| Compound | Space group | System | Theory | Remark | Defect formation enthalpy ΔHf [eV] |
|---|---|---|---|---|---|
| ZrNb3B8 | P6/mmm | neutral B interstitial, 24-atom cell, from the pure elements | revPBE+SOC | doubtful: it includes the strain energy of another functional's geometry | 6.21 |
| Ge5Si4Sn | R3m, No. 160 | neutral Si vacancy (V_Si) (site 1 of 4), 30-atom cell, μi = μi(pure element) | r²SCAN | doubtful: it includes the strain energy of another functional's geometry | 2.98 |
| C3Si7 | Cm, No. 8 | neutral C vacancy (V_C) (site 3 of 3), 30-atom cell, Si-rich growth conditions | PET-OMAD-S (machine-learned potential) | - | -0.87 |
| SnSc2Te4 | R-3m | neutral Sc-on-Sn antisite, 28-atom cell, from the pure elements | DFT-LDA | doubtful: it includes the strain energy of another functional's geometry | -1.61 |
| Hf2TiN3 | P-3m1 | neutral Ti vacancy, 48-atom cell, from the pure elements | PET-MAD-S 1.6 (machine-learned potential) | - | 3.03 |
| MoSi6W2 | C222, No. 21 | neutral Mo-on-Si antisite defect (Mo_Si) (next to 3 Mo, 5 Si and 2 W), 36-atom cell, μi = μi(pure element) | PET-OMAD-S+D3(BJ) (machine-learned potential) | - | 2.67 |
| rock-salt HRb | - | neutral Rb vacancy (V_Rb), 32-atom cell, H-rich growth conditions | PBE+D3(BJ) | doubtful: it includes the strain energy of another functional's geometry | 2.53 |
| Al2As3In2P | R3m, No. 160 | neutral P-on-Al antisite defect (P_Al) (next to 1 As and 3 P), 32-atom cell, μi = μi(pure element) | GGA-PBEsol | - | 2.41 |
| Ga2InO6Sc | P-3m1, No. 164 | neutral Ga vacancy (V_Ga), 30-atom cell, μi = μi(pure element) | GGA-PBE | doubtful: it includes the strain energy of another functional's geometry | 9.06 |
| Si11Sn | Cm, No. 8 | neutral Si vacancy (V_Si) (site 11 of 11), 36-atom cell, Si-rich growth conditions | GGA-PBEsol | doubtful: it includes the strain energy of another functional's geometry | 1.32 |
| L12 Fe3Pt | Pm-3m | neutral Fe vacancy, 32-atom cell, Fe-rich | GGA-PBEsol | - | 1.70 |
| AlO6Ti3 | R3, No. 146 | neutral Ti vacancy (V_Ti) (site 3 of 3), 40-atom cell, μi = μi(pure element) | GGA-PBEsol | - | 1.82 |